According to DFT-r2SCAN, the Pd2CuAl (1 0 0) surface (No. 139) (film 8.0 angstroms in thickness) (remark: doubtful) has a density of electronic states g(E) within roughly 0.2 eV on either side of the Fermi level of 0.369 states/eV per atom.
At the r²SCAN+rVV10 level, the Y3Rh2NiIn3 (10-10) surface (No. 189) (film 19.3 angstroms in thickness) shows a density of electronic states g(E) within roughly 0.2 eV on either side of the Fermi level of 0.622 states/eV per atom.
At the GAM level, the HfZrSn (0 0 1) surface (No. 62) (film 13.6 angstroms in thickness) shows a density of electronic states g(E) within roughly 0.2 eV on either side of the Fermi level of 0.959 states/eV per atom.
At the DFT-PBEsol level, the Nb4NiInC2 (11-20) surface (No. 187) (film 6.2 angstroms in thickness) shows a density of electronic states g(E) within roughly 0.2 eV on either side of the Fermi level of 0.652 states/eV per atom.